Simulation summary

- TlGeI2Br (I4cm, #108): r2SCAN+rVV10 volume 36.6 Å³ per atom